Simulation summary

formula & symmetry & case & theory & result \\
\hline
RuCoAs4 & P2/m & 99Ru Mössbauer parameters & r2SCAN & isomer shift at Ru nuclei with respect to a metallic Ru absorber -0.41 mm/s; e²qQ for Ru 1.22 mm/s; electric field gradient V_zz at Ru 15.8 ×10²¹ V/m²; (V_xx − V_yy)/V_zz at the Ru site 0.82 \\
BiPtScO6 & P42nm & - & HSE06 & calculated smallest direct band-gap energy E_g,dir 1.42 eV; calculated band gap with SOC 1.50 eV; calculated direct band gap with SOC 1.50 eV \\
alpha-zirconium monosilicide & - & - & r2SCAN & bare intraband plasma frequency ħω_p 2.88 eV; energy of the lowest-lying plasmon 18.09 eV; total solar absorptance of an opaque surface 46 %; T_vis of a 10 nm film 28 %; spectral extent of optical hyperbolicity 0.00 eV; average interband contribution to Im(ε) in the 800–2500 nm range 39 \\
ThMgRb2Se4 & P2/m & - & HSE06 & calculated energy band gap 2.6 eV \\